[DFT-PBE] Cu3AlIn2O6 in C2/m, (010) surface, 4.7 Å film: electron affinity (EA) = 3.8 eV
[HSE06@PBE] wurtzite GaP in P63mc, (10-10) surface, 6.6 Å film: electron affinity (EA) = 3.5 eV; vs experiment: GaP (cubic, F-43m): electron affinity = 4 eV
[DFT (LDA)] beta-GaTe, nanosheet, 1 monolayer: electron affinity (EA) = 3.9 eV
[DFT-r2SCAN] Al3InN4 in Cm, (010) surface, 4.8 Å film: electron affinity (EA) = 3.9 eV
[DFT-PBE] CrAsS₄, nanosheet (remark: not the ground state): electron affinity (EA) = 5.5 eV
[PBE0@PBE] cadmium tin oxide (Cd₂Sn₃O₈) in C2/m, (110) surface, t_film = 10.9 Å: electron affinity (EA) = 5.1 eV
[DFT (LDA)] bulk Janus 3R-MoSSe, nanosheet, 1 monolayer (remark: doubtful): electron affinity (EA) = 3.8 eV
[DFT-PBEsol] Ruddlesden-Popper Ba₂PbO₄(001) slab in I4/mmm, t_film = 13.3 Å: electron affinity (EA) = 2.5 eV